Simulation summary

At the r2SCAN+rVV10 level, T2-MgAl2C2 (P-3m1) shows a density of 2.99 g/cm³, an energy above competing phases of -40 meV/atom and a cohesive energy of 5.14 eV/atom.
At the r2SCAN+rVV10 level, ZnCa$_4$Se$_5$ (No. 160) shows a density of 3.21 g/cm³, an energy above competing phases of 345 meV/atom and a cohesive energy of 4.10 eV/atom.
At the DFT (r2SCAN) level, AgV2O6 (P-1) shows a density of 4.86 g/cm³, an energy above competing phases of 16 meV/atom and a cohesive energy of 5.22 eV/atom.
According to r2SCAN+rVV10, PdNbTi$_2$ (No. 123) has a density of 7.55 g/cm³, an energy above competing phases of 16 meV/atom, a cohesive energy of 5.59 eV/atom and a states at Fermi level of 0.77 per eV per atom.
At the DFT (r2SCAN) level, Cd$_3$Ti$_4$ (No. 139) shows a density of 6.78 g/cm³, an energy above competing phases of 2 meV/atom, a cohesive energy of 3.21 eV/atom and a states at Fermi level of 0.58 per eV per atom.
According to DFT (r2SCAN), Ga$_2$CuRh (No. 67) has a density of 9.46 g/cm³, an energy above competing phases of -16 meV/atom, a cohesive energy of 4.22 eV/atom and a states at Fermi level of 0.11 per eV per atom.
According to DFT (r2SCAN), Hg$_2$Yb (No. 191) has a density of 13.03 g/cm³ and an energy above competing phases of -6 meV/atom.
According to r2SCAN+rVV10, Ga$_2$GeSe (No. 122) has a density of 5.15 g/cm³, an energy above competing phases of -1 meV/atom and a cohesive energy of 3.55 eV/atom.
According to DFT (r2SCAN), NdMgHg (P-62m) has a density of 7.84 g/cm³, an energy above competing phases of -59 meV/atom and a states at Fermi level of 0.68 per eV per atom.
At the r2SCAN+rVV10 level, ordered Mg$_{0.5}$Cd$_{0.5}$Se (No. 31) shows a density of 4.50 g/cm³, an energy above competing phases of 14 meV/atom and a cohesive energy of 3.22 eV/atom.
At the DFT (r2SCAN) level, ZrCa$_2$O$_4$ (No. 91) shows a density of 3.76 g/cm³, an energy above competing phases of 36 meV/atom and a cohesive energy of 6.49 eV/atom.
According to DFT (r2SCAN), BeAg₂SiTe₄ (I4̄2m) has a density of 5.61 g/cm³, an energy above competing phases of 61 meV/atom and a cohesive energy of 3.05 eV/atom.
According to r2SCAN+rVV10, La4Te3S (Pm-3m) has a density of 6.32 g/cm³, an energy above competing phases of 93 meV/atom, a cohesive energy of 5.34 eV/atom and a states at Fermi level of 0.68 per eV per atom.
At the r2SCAN+U level, CdCuRaF$_7$ (No. 14) shows a density of 6.20 g/cm³ and an energy above competing phases of -34 meV/atom.
According to DFT (r2SCAN), BeZn$_3$Te$_4$ (No. 121) has a density of 5.51 g/cm³, an energy above competing phases of 7 meV/atom and a cohesive energy of 2.70 eV/atom.
At the DFT (r2SCAN) level, ZnSnNb2O8 (C2/c) shows a density of 6.02 g/cm³ and a cohesive energy of 5.81 eV/atom.
According to DFT (r2SCAN), BiLaSr (No. 139) has a density of 6.56 g/cm³, an energy above competing phases of 9 meV/atom, a cohesive energy of 3.61 eV/atom and a states at Fermi level of 0.66 per eV per atom.
According to DFT (r2SCAN), GeO$_2$ (No. 43) has a density of 3.38 g/cm³, an energy above competing phases of 159 meV/atom and a cohesive energy of 4.85 eV/atom. In the lab, GeO2 (argutite, P42/mnm) shows a density of 6.28 g/cm³ (from X-ray cell). In the lab, GeO2 (phase not stated) shows a cohesive energy of 5.01 eV per atom (heats of formation).
At the rev-vdW-DF2 level, ZnSbAs (No. 160) shows a density of 6.50 g/cm³, an energy above competing phases of 215 meV/atom and a states at Fermi level of 0.36 per eV per atom.
According to DFT (r2SCAN), cubic SiP$_2$ has a density of 3.19 g/cm³, an energy above competing phases of 14 meV/atom, a cohesive energy of 3.96 eV/atom and a states at Fermi level of 0.12 per eV per atom.
At the DFT (r2SCAN) level, Ga$_3$CdBa (No. 119) shows a density of 6.43 g/cm³, an energy above competing phases of 17 meV/atom, a cohesive energy of 2.77 eV/atom and a states at Fermi level of 0.32 per eV per atom.
At the DFT (r2SCAN) level, NiInCr4Se8 (F-43m) shows a density of 5.66 g/cm³, an energy above competing phases of -8 meV/atom and a cohesive energy of 3.70 eV/atom.
According to DFT (r2SCAN), Ca3UO6 (R-3) has a density of 4.95 g/cm³, an energy above competing phases of -44 meV/atom and a cohesive energy of 6.30 eV/atom.
At the r2SCAN+rVV10 level, Nb$_5$Li$_2$C$_3$ (No. 166) shows a density of 5.69 g/cm³, an energy above competing phases of 252 meV/atom, a cohesive energy of 6.29 eV/atom and a states at Fermi level of 0.41 per eV per atom.
At the DFT (r2SCAN) level, Mo$_7$Ta (No. 71) shows a density of 11.13 g/cm³, an energy above competing phases of 3 meV/atom, a cohesive energy of 5.99 eV/atom and a states at Fermi level of 0.47 per eV per atom.
At the DFT (r2SCAN) level, GaCo$_4$Ti$_3$ (No. 166) shows a density of 7.29 g/cm³, an energy above competing phases of -4 meV/atom, a cohesive energy of 4.92 eV/atom and a states at Fermi level of 0.28 per eV per atom.
According to DFT (r2SCAN), SrCo2Ga3 (P6/mmm) has a density of 6.77 g/cm³, an energy above competing phases of 170 meV/atom, a cohesive energy of 3.49 eV/atom and a states at Fermi level of 0.92 per eV per atom.
At the DFT (r2SCAN) level, Ni$_7$Si (No. 225) shows a density of 8.68 g/cm³, an energy above competing phases of 20 meV/atom, a cohesive energy of 4.85 eV/atom and a states at Fermi level of 0.85 per eV per atom.
According to DFT (r2SCAN), VMn2Ge3 (Cmmm) has a density of 6.56 g/cm³, an energy above competing phases of 81 meV/atom, a cohesive energy of 3.93 eV/atom and a states at Fermi level of 0.48 per eV per atom.
According to DFT (r2SCAN), YPdAl (Pnma) has a density of 6.21 g/cm³, an energy above competing phases of -48 meV/atom, a cohesive energy of 4.85 eV/atom and a states at Fermi level of 0.44 per eV per atom.
According to DFT-PBEsol, Nb$_3$TiC$_4$ (No. 65) has a density of 7.23 g/cm³, an energy above competing phases of 3 meV/atom and a states at Fermi level of 0.37 per eV per atom.
At the DFT (r2SCAN) level, HfMn2Ga5 (I4/mmm) shows a density of 8.66 g/cm³, an energy above competing phases of 7 meV/atom, a cohesive energy of 3.69 eV/atom and a states at Fermi level of 0.32 per eV per atom.